Within DFT-r2SCAN, the Li-Co-Ni-Ga compound Li2CoNi6Ga3 [No. 164] is found to have a maximum local moment m_max of 1.96 μ_B, a magnetization of 0.31 T, a magnitude of the spin polarisation P at the Fermi energy of 4 % and an energy gain of the FM state over the most stable alternative spin configuration of 5 meV per magnetic atom.